wurtzite-type GaN with strontium substituted on 25% and titanium on 25% of the cation sites, stress-free, Ga₂₄Sr₁₂Ti₁₂N₄₈ SQS supercell, one configuration by r2SCAN+rVV10 → mean Born effective charge of Ga (perpendicular to c) 2.83 e, mean Born effective charge of Ga (along c) 2.90 e, mean Born effective charge of Sr (perpendicular to c) 2.38 e, mean Born effective charge of Sr (along c) 2.46 e, mean Born effective charge of Ti (perpendicular to c) 3.53 e, mean Born effective charge of Ti (along c) 3.49 e